First-principles data

| Formula | Symmetry | Case | Method | Surface energy γ [J m⁻²] |
|---|---|---|---|---|
| intermetallic Fe₃Ir₂ | C2/m, #12 | (112̄) surface plane | r²SCAN | 2.25 |
| Mn2CoIn | Imm2 | (001) surface | r²SCAN | 1.51 |
| Zr2MoIn | Fm-3m | (111) surface | r²SCAN | 1.91 |
| P | C2/m | (111) surface | r2SCAN+rVV10 | 0.14 |